With r²SCAN+U+rVV10, we obtain for Fe5O3Br9 (space group No. 8) a computed band gap of 1.83 eV.